DFT results

Q: What does DFT-r2SCAN give for orthorhombic ScAuZn (space group Cmcm)?
A: The volumetric mass density is 9.47 g/cm3, the cohesion energy is 3.64 eV per atom and the DOS at the Fermi level is 0.386 per eV per atom.